According to SCAN, TiWRu2 [P4/mmm] has a V/N of 14.4 Å^3/atom. At the WC level, stannite Cu2HgSiTe4 shows an elastic constant C44 of 27.37 GPa, a Poisson's ratio (Hill) of 0.334, a polycrystalline longitudinal sound velocity of 3.538 km/s, a transverse sound velocity vt of the polycrystalline aggregate of 1.767 km/s and a Debye temperature (elastic) of 194.3 K.